[optB88-vdW//rev-vdW-DF2] bond cleavage in SiH4* to yield SiH3* and H* on Mo(110) with an acetylacetonate adlayer of 1.7 ligands nm⁻², 1.75 nm² cell, acac: acetylacetonate (remark: the same calculation in rev-vdW-DF2 missed its lab check on clean surfaces' barriers; the search may have missed a lower arrangement of the layer; no saddle, as the path falls straight to the products; the top lies below the separated reactants or products): highest energy on the proposed pathway, relative to the vapour-phase reactant = -2.13 eV
[r²SCAN+rVV10 with PBEsol's Born charges and ε∞] rutile TiO2 with 1 La for Ti and 1 interstitial Li in 16 formula units, lowest arrangement found, stress-free, space group P1, the ideal rutile cell's axes a ≤ b, single domain at 0 K and fixed strain (remark: this method missed its lab check; the rutile cell is partly reconstructed; the rutile cell can't hold a distortion that may lower it; undoped rutile TiO2 comes out much too soft): large-signal permittivity along c over ±1 MV/cm = 188, P(1 MV/cm) − P(0) along c in the stiffer sense = 16.00 μC/cm2, volumetric energy density stored at a c-axis bias of 1 MV/cm of the stiffer polarity = 7.76 J/cm³, P(1 MV/cm) − P(0) along c in the softer sense = 17.13 μC/cm2, Wst at 1 MV/cm (field along the softer of ±c) = 8.41 J/cm³
[r²SCAN] trigonal Ni-Al compound Ni2Al3 (P-3m1, No. 164), vacancy-mediated migration of Si, on the Ni sublattice, in a pair with one Ni vacancy (remark: not checked against measurements; the whole cell distorts, so it may depend on the cell's size; an upper bound; activation energies built on it missed their lab check): migration barrier in all three dimensions = 2.98 eV, energy of the highest solute–vacancy exchange transition state above the lowest-energy solute–vacancy pair = 1.64 eV
[DD-r²SCAN] rutile TiO2 (P42/mnm), W on Ti's site, net spin 0 μB at charge +2 and 1 μB at charge +1 (remark: depends on the cell's size; from an extrapolated curve; such values missed their lab check): energy released on relaxing charge state +1 from the equilibrium geometry of charge state +2 to its own = 0.92 eV, dimensionless Huang–Rhys coupling constant S for the defect relaxing in charge state +1 from its charge +2 geometry = 27
[RPBE on rescaled PBEsol geometries] cubic TiN (titanium nitride) (Fm-3m, No. 225), open ledge along [11-2] on the (111) surface terminated by the Ti layer, monolayer-high unreconstructed step from the (375) vicinal surface, terrace width 7.4 Å, second most stable edge termination in PBEsol for μ midway between the elemental limits, lowest-coordinated edge atom Ti (CN 2), stoichiometric (remark: the same calculation in r2SCAN+rVV10 missed its lab check; the unreconstructed terrace may be unstable against steps): E_step per period along the step = 464 meV, step energy per unit length = 88.5 meV/Å
[r²SCAN+rVV10] initially unpassivated silver (111) surface with hydrogen adsorbed to an areal density of 13.9 atoms/nm², 0.86 nm² surface cell (remark: from a provisional projection): average back-bond ICOHP to Ag before surface modification (bonds that stay intact, surface Ag that receives 3 added H) = -0.62 eV, ⟨ICOHP⟩ of intact Ag–Ag backbonds, after modification, surface Ag with 3 added H = -0.50 eV
[r²SCAN+rVV10 with HSE06 band edges] 3R-molybdenum disulphide, substitutional Rh impurity at the Mo site, at the chemical-potential limit giving the lowest formation energy, Δμ(Rh) = -1.17 eV, Δμ(Mo) = -2.38 eV (elemental references) (remark: not checked against measurements): midgap formation energy = 2.86 eV
[HISS] zinc-blende SiGe (F-43m), P on Ge's site next to a vacancy of Si, an ordered alloy, net spin 1 μB at charge 0 and 2 μB at charge -1 (remark: the spin is unsure; such values missed their lab check): classical (Franck-Condon) emission energy for radiative electron capture at charge 0 = 0.53 eV, optical ionization energy (vertical) for electron detrapping from charge -1 = 0.86 eV, vertical photoluminescence energy for hole capture at charge -1 = 0.49 eV, vertical absorption energy for exciting a valence band electron to the defect at charge 0 = 0.82 eV
[PBEsol + non-self-consistent spin-orbit coupling on rescaled r²SCAN geometries] tetragonal Pt2Si (diplatinum silicide) (I4/mmm, No. 139), free-standing (101) slab, 1.32 nm thick,, slab of 12 atomic planes cleaved to leave Pt 0.82 Å above the underlying Si plane on each face, conduction along [1-1-1] at 300 K (remark: not checked against measurements): ballistic conductance per unit width at E − EF = -0.2 eV = 6.11 G₀/nm, ballistic conductance per unit width at E − EF = -0.1 eV = 5.94 G₀/nm, ballistic conductance per unit width at E − EF = +0.1 eV = 8.83 G₀/nm, ballistic conductance per unit width at E − EF = +0.2 eV = 8.69 G₀/nm
[harmonic transition-state theory on r²SCAN+rVV10//rev-vdW-DF2] elementary step CF3C(O)O* + * → CF3CO* + O* on Ir(100) (remark: the same calculation in rev-vdW-DF2 missed its lab check on barriers): base-10 logarithm of the forward reaction rate constant in s⁻¹ at 200 °C = 7.5, base-10 logarithm of the forward reaction rate constant in s⁻¹ at 300 °C = 8.4, base-10 logarithm of the forward reaction rate constant in s⁻¹ at 400 °C = 9.0, log10 of the reverse rate constant in s⁻¹ at 300 °C, per site at unit coverages = 5.9
[GGA-PBEsol] hydroxylated α-Al2O3(0001) (15.3 bridging OH/nm²), band of the rock of CH3 bonded to N (mixed with the bend of OH bonded to two Al; antisymmetric N-C stretch of CH3 bonded to N; the 2nd highest in wavenumber of 3 such; 2 modes per cell) at the reacting site after the step O-H* + SiMe2(NMe2)2 → O-SiMe2(NMe2)* + HNMe2, cell area 1.4 nm² (remark: not checked against measurements; the product may have lower forms; rough, from few k-points): total in-plane IR intensity per cell (both components added) = 42 km/mol
[harmonic transition-state theory on optB88-vdW//rev-vdW-DF2] the reaction Ru(PhEt)(chd)* → Ru(cyclo[C(CH2CH2)CHCHCHCHCH])(chd)* + H* on Ru(10-15) precovered with 5.9 O per nm², 1.69 nm² cell, PhEt: ethylbenzene, chd: 1,3-cyclohexadiene (remark: the same calculation in rev-vdW-DF2 missed its lab check on clean surfaces' barriers; the layer rearranges into a higher form than its reference, and a lower one may exist; the search may have missed a lower arrangement of the layer; may be too fast, as any rise to the separated fragments isn't counted): decadic logarithm of the reactive sticking coefficient at 300 °C in the absence of blocking by the layer = 0.0
[ωB97M-V//ωB97X-D3(BJ)] pre-reactive complex for the protonolysis reaction Ru(OH)2F3 + H2O → Ru(OH)3F2 + HF in the gas phase, S = 1/2 (remark: not checked against measurements): H_rel (298 K, separated reactants as zero) = -50.6 kJ mol⁻¹
[G0W0@ωB97X-D3(BJ)//ωB97X-D3(BJ)] gaseous Ni(CNMe), name: (methyl isocyanide)nickel (remark: not checked against measurements): vertical ionization energy from occupied level 7 (counted from the HOMO, degenerate levels as one) = 18.3 eV, vertical ionization energy from occupied level 8 (counted from the HOMO, degenerate levels as one) = 24.6 eV, vertical ionization energy from occupied level 9 (counted from the HOMO, degenerate levels as one) = 29.3 eV
[LAK ΔSCF on r²SCAN geometries] amorphous In-Zn oxide (In:Zn = 1:2), Zn atom (with a share of the trapped electrons; neighbours O at 1.97, 1.97 and 2.22 Å; nearest metal Zn at 2.36 Å; 2.2 Å from the defect) at interstitial H (charge -1; as a hydroxyl; nearest metals Zn at 2.2 Å, Zn at 2.5 Å, Zn at 2.6 Å, In at 2.8 Å and In at 2.9 Å) (remark: not checked against measurements; a learned potential made the glass; it may ionize in a larger cell; metals trap two of the electrons, and in HSE06 such forms are almost never as stable as charge +1; without the cell's charged background, about 0.2 eV higher per unit of positive charge): ΔBE(Zn 2p) relative to the Zn mean in the defect-free film = -0.60 eV
[r²SCAN] RhAl (Pm-3m), Sc on Rh's site (remark: not checked against measurements; may not be converged with the cell's size): heat of solution of scandium (references: bulk Sc and bulk Rh) = 2.54 eV
[r²SCAN on HSE06 geometries] 4H-silicon carbide, substitutional Be impurity at the Si site next to a substitutional Be impurity at the Si site, 4H polytype, charge -1, spin 1/2, on the hexagonal site of Si and the hexagonal site of Si, about C1 symmetry, nucleus: C with 1 Be at 1.80 Å and 3 Si at 1.84 to 1.86 Å, 3.21 Å from the atom with the most spin (remark: in a test radical the isotropic part was over 25% off the all-electron value): A_iso(¹³C) = 18.2 MHz, axial component b of the carbon-13 hyperfine tensor (A∥ = a + 2b) = 7.10 MHz
[rev-vdW-DF2] a stack of MoSe2, WSe2 and MoSe2 (bottom to top) in AbA BaB AbA stacking, sites lettered from the bottom, anions in capitals, strained to a common lattice (remark: not checked against measurements; sensitive to the choice of valence shells): interlayer binding energy per interface = 22.95 meV Å⁻²
[HSE06 ΔSCF on r²SCAN geometries] amorphous ternary oxide containing indium and gallium in a mole ratio of 1 to 2, Ga atom (neighbours O at 1.83, 1.83 and 1.84 Å; H at 1.68 Å; nearest metal Ga at 3.00 Å; 1.68 Å from the defect) at an O vacancy holding two H (charge +2; as one H on metal and a hydroxyl; the missing O was bonded to 3 Ga; nearest metals Ga at 2.0 Å, Ga at 2.1 Å, Ga at 2.3 Å, Ga at 2.8 Å and Ga at 3.1 Å) (remark: not checked against measurements; a learned potential made the glass; without the cell's charged background, about 0.2 eV higher per unit of positive charge): ΔBE(Ga 2p) relative to the Ga mean in the defect-free film = 0.36 eV
[GGA-PBEsol] Cu interstitial at the (11-22) twin boundary in WC-type TaN, areal solute density 1/0.84 nm⁻² (remark: not checked against measurements): segregation energy at the most stable site, relative to an interstitial site in bulk TaN (negative = favourable) = -7.50 eV
[r²SCAN] amorphous In-Ga-Zn oxide (In:Ga:Zn = 1:4:1), Ga atom (bonded to 5 O; to 6 O without the defect; 3.79 Å from the defect) at an O vacancy holding one H (charge +1; as H on metal; the missing O was bonded to 1 In, 1 Ga and 1 Zn; nearest metals Ga at 1.9 Å, In at 2.2 Å, Zn at 2.2 Å, Ga at 3.4 Å and Ga at 3.6 Å) (remark: not checked against measurements; a learned potential made the glass; without the cell's charged background, about 0.2 eV higher per unit of positive charge; with the core hole its sign may differ): initial-state Ga 1s core-level shift (CLS) from the mean Ga binding energy in the defect-free film = 0.49 eV, ΔEB(Ga 1s, initial state) with respect to the same site in the defect-free cell = 0.17 eV
[RPBE//r²SCAN+rVV10] rearranged, otherwise bare β-Si3N4(0001) slab with Cl adatoms at an areal density of 12.0 nm⁻², removal of one surface atom as SiCl4(g), 1.50 nm² surface cell (remark: not checked against measurements; a rebuilt layer, which a real surface needn't reach; an upper bound): E_rem, lowest value among the sites found, any ligands sourced from the surface = 1.86 eV
[r²SCAN+rVV10] clean Si-Co-Si trilayer-terminated CoSi2(111), I atom (in I2Si; bonded to Si, and to Co of the surface) of reacted SiI4 (split into I2Si (on Co and Si) and 2 × I (on Co and Si)), at a coverage of 0.91/nm² (remark: other products may be lower): interatomic distance between bonded I and Si atoms = 2.74 Å, interatomic distance of the I-Co bond (adsorbate to substrate) = 2.63 Å, height above the topmost non-hydrogen atom of the adsorbate-free surface = 2.1 Å
[one-shot HSE06 on r²SCAN+rVV10 orbitals and geometries] isolated GaN(0001) slab of 6 cation planes built from the P6_3mc wurtzite phase, 2×2 surface unit cell (35 Å²) with 3 each of OH⁻ and H⁺ adsorbed on the positive and negative sides, respectively (remark: not checked against measurements): surface energy γ (mean of both faces, relative to the crystal and free H2O at 0 K) = 0.29 J m-2, total energy referenced to the bulk P63mc wurtzite crystal and isolated H2O molecules (T = 0 K) = 53.2 meV per cation
[HSE] rutile SnO2 (P42/mnm), vacancy of O, net spin 0 μB at charge +2 and 1 μB at charge +1: configuration coordinate displacement ΔQ for the +2/+1 transition = 3.00 amu^½ Å, maximum displacement of any atom between the q = +2 and q = +1 geometries = 0.14 Å
[LAK on r²SCAN geometries] GaP (F-43m) with Mg on 1.56% of the Ga sites (3.9×10²⁰ cm⁻³), periodic array of neutral dopants, at the undoped r2SCAN lattice, no spin-orbit coupling (remark: the same calculation in HSE06 missed its lab check): computed doped-minus-undoped band gap difference using the host-like band edges = -0.017 eV
[PBEsol ΔSCF on r²SCAN+rVV10 geometries] α-quartz SiO2(10-10) (vicinal silanol density 7.6 nm⁻²), Al atom (in C2H6Al; bonded to 2 C, and to 2 O of the surface) of the adsorbed product of the step O-H* + AlMe3 → O-AlMe2* + CH4, at a coverage of 0.76/nm² (remark: its lab check passed, but had no case like this; its calibration, in a metal, may not carry over; the product may have lower forms): EB(Al 2p3/2) (adsorbate-free surface E_vac = 0, calibrated to one experimental line) = 78.76 eV
[rev-vdW-DF2] bare W(110) surface, band of the Ru-C stretch of C bonded to O, Ru and two W (mixed with the symmetric W-C stretch of C bonded to O, Ru and two W; the higher in wavenumber of 2 such; one mode per cell) at the reacting site after the step Ru(dmbd)(CO)3 → Ru(dmbd)(CO)2* + CO* (dmbd = 2,3-dimethylbutadiene), cell area 1.1 nm² (remark: the product may have lower forms): average interatomic distance in the bonds that stretch = 1.955 Å
[DD-PBE0 on HSE06 geometries] hexagonal lanthana (P-3m1, No. 164), substitutional vanadium impurity at the La site, charge +1, spin 1/2, about Cs symmetry, nucleus: La with 7 O at 2.36 to 2.64 Å, 4.0 Å from the atom with the most spin, mean of 2 alike: net spin within the atom's Voronoi cell = 0.000 electrons
[TASK] NH-decorated O vacancy near the interface of amorphous HfO2 on a WSe2 monolayer, within non-crystalline HfO2, 2.0 Å from interface no. 1 (remark: one site in one model; shallow levels aren't counted): stable net charge for a Fermi energy anywhere between the band edges of the WSe2 monolayer = 0.00 e
[HSE06 on r²SCAN+rVV10 geometries] polar Pca2₁ ZrO2 with cation-site fractions of 3.12% Mg and 6.25% Nb, unstressed, one Zr29Nb2MgO64 SQS, uniform polarization inversion, polar → tetragonal → reversed polar (remark: not checked against measurements): polarisation switching barrier = 31.7 meV per formula unit
[r²SCAN+rVV10 with spin–orbit coupling] NO_Se in free-standing monolayer 1T-PtSe2 (remark: depends on the cell's size; such values missed their lab check): (0/-1) defect level above the top of the valence band = 1.13 eV, (0/-1) defect level below the bottom of the conduction band = 0.27 eV, (0/-1) transition level referenced to vacuum = -4.62 eV